First-principles data

Rb2NpTa3O12 (space group R-3m) was studied in r2SCAN, where its electrons per atom (filled shells, Rb 4p) equals 6.0, its band centre from the valence band top (filled shells, Rb 4p) equals -9.24 eV, its electrons per atom (filled shells, Np 6d) equals 1.7, its band centre from the valence band top (filled shells, Np 6d) equals -3.74 eV, its electrons per atom (filled shells, Np 5f) equals 3.5 and its band centre from the valence band top (filled shells, Np 5f) equals -2.44 eV. Within r2SCAN+rVV10, tetragonal Rb4AuOBr (space group I4mm) is found to have an electrons per atom (filled shells, Br 4p) of 5.7 and a band centre from the valence band top (filled shells, Br 4p) of -4.07 eV.